DFT results

Formula	Space group	Method	Formation energy [eV/atom]
As4Ba3Cu2Mg2	P-3m1, no. 164	LDA	-0.88